Within ωB97M(2)//PBE0-D3(BJ), the gas-phase reaction Al(CH3)ClI → Al(CH3)I + Cl (remark: not checked against measurements) is found to have a ΔH_298K of reaction of 490.3 kJ/mol. Within ωB97M(2)//PBE0-D3(BJ), the gas-phase reaction CH3C(O)CHCCH2 → CH2CCHCO + CH3 (remark: not checked against measurements) is found to have a ΔH_298K of reaction of 363.0 kJ/mol. Within PBE0-D3(BJ)//ωB97X-D3(BJ) (ωB97X-V for some structures), the gas-phase protolysis Ni(tmeda)Cl2 + HCOOH → Ni(tmeda)(HCOO)Cl + HCl (tmeda: tetramethylethylenediamine) (remark: the same calculation in ωB97M-V missed its lab check on transition metals' reaction enthalpies) is found to have a 298 K reaction enthalpy of 27.7 kJ/mol. Within r2SCAN-D4//PBE0-D3(BJ), the gas-phase reaction Al(C2H5)2(MeCp) → Al(MeCp) + CH3CH2CH2CH3 (remark: not checked against measurements) is found to have a ΔH_298K of reaction of 33.1 kJ/mol. Within CCSD(T)//PBE0-D3(BJ), the gas-phase reaction MeCpH → MeCp + H (MeCpH: 1-methylcyclopentadiene) is found to have a ΔH_298K of reaction of 340.1 kJ/mol. Within ωB97M-V//ωB97X-D3(BJ), the gas-phase protolysis CuI + HCOOH → Cu(HCOO) + HI (remark: this method missed its lab check on transition metals' reaction enthalpies) is found to have a 298 K reaction enthalpy of 82.7 kJ/mol, a Gibbs free energy of reaction at 100 °C and 1 bar of 86.5 kJ/mol, a Gibbs free energy of reaction at 200 °C and 1 bar of 87.3 kJ/mol, a Gibbs free energy of reaction at 300 °C and 1 bar of 88.0 kJ/mol and a Gibbs free energy of reaction at 400 °C and 1 bar of 88.6 kJ/mol. Within r2SCAN-D4//ωB97X-D3(BJ), the gas-phase abstraction WH2Cp2 + OH → WHCp2 + H2O (remark: the same calculation in ωB97M-V missed its lab check on transition metals' reaction enthalpies; strong spin-orbit coupling is left out) is found to have a 298 K reaction enthalpy of -177.4 kJ/mol. the gas-phase reaction HN(CH3)2 + cyclo[OSiH2OSiH2] → CH3N(CH3)SiH2OSiH2OH (second reactant: a molecular model of a siloxane ring of two Si; surface modeled: silica) was studied in r2SCAN-D4//ωB97X-D3(BJ) (remark: not checked against measurements), where its 298 K reaction enthalpy equals -88.6 kJ/mol. the gas-phase reaction Si(NMe2)3(NEtMe) → SiH(NMe2)3 + MeN=CHMe was studied in ωB97M-V//PBE0-D3(BJ) (remark: not checked against measurements), where its ΔH_298K for the reaction equals 150.0 kJ/mol, its Gibbs free energy of reaction at 298 K and 1 bar equals 93 kJ/mol, its Gibbs free energy of reaction at 500 K and 1 bar equals 53 kJ/mol and its Gibbs free energy of reaction at 700 K and 1 bar equals 14 kJ/mol. Within PBE0-D3(BJ)//ωB97X-D3(BJ), the gas-phase addition WOF4 + H2O → W(OH)2F4 (remark: not checked against measurements) is found to have a 298 K reaction enthalpy of -21.7 kJ/mol. Within ωB97M-V//PBE0-D3(BJ), the gas-phase reaction Rh(tfac)3 + NH3 → Rh(NH2)(tfac)2 + Htfac (tfac: trifluoroacetylacetonato) (remark: not checked against measurements) is found to have a ΔH_298K for the reaction of 155.5 kJ/mol, a Gibbs free energy of reaction at 298 K and 1 bar of 138 kJ/mol, a Gibbs free energy of reaction at 500 K and 1 bar of 124 kJ/mol and a Gibbs free energy of reaction at 700 K and 1 bar of 110 kJ/mol. the gas-phase reaction CrO2Cl2 + HF → CrO2FCl + HCl was studied in ωB97M-V//PBE0-D3(BJ) (remark: not checked against measurements), where its ΔH_298K for the reaction equals 3.6 kJ/mol, its Gibbs free energy of reaction at 298 K and 1 bar equals 1 kJ/mol, its Gibbs free energy of reaction at 500 K and 1 bar equals 0.0 kJ/mol and its Gibbs free energy of reaction at 700 K and 1 bar equals -1 kJ/mol. Within CCSD(T)//ωB97X-D3(BJ), the gas-phase ligand exchange WOF4 + AlH(CH3)2 → WH(O)F3 + Al(CH3)2F (remark: not checked against measurements) is found to have a 298 K reaction enthalpy of -67.1 kJ/mol. the gas-phase reaction TiF4 + H2 → TiHF3 + HF was studied in PBE0-D3(BJ) (remark: not checked against measurements), where its ΔH_298K for the reaction equals 182.9 kJ/mol and its entropy change of the reaction at 298 K and 1 bar equals 36 J/(mol K). Within CCSD(T)//PBE0-D3(BJ), the gas-phase reaction TiHI3 → TiI2 + HI (remark: not checked against measurements) is found to have a ΔH_298K for the reaction of 217.6 kJ/mol. the gas-phase reaction WO2Cl2 + H2 → WO2HCl + HCl was studied in CCSD(T)//PBE0-D3(BJ) (remark: not checked against measurements), where its ΔH_298K for the reaction equals 115.8 kJ/mol.